DFT results

r2SCAN gives AmCu2 in P6/mmm a D(E_F) of 0.60 per eV per atom.